Simulation summary

With PET-OMAD-S (machine-learned potential), we obtain for Rb<sub>2</sub>AuCl (Cmcm) (under uniaxial strain of +2.4% in the [010] direction) a lowest optical phonon at the zone centre (negative if imaginary) of 20.95 cm⁻¹. Calculations on ordered In<sub>0.6</sub>Al<sub>0.4</sub>P<sub>0.4</sub>Sb<sub>0.6</sub> (R3m) (ε<sub>biax</sub> = -3% in the (0001) plane) with r2SCAN yield a lowest optical phonon at the zone centre (negative if imaginary) of 29.66 cm⁻¹.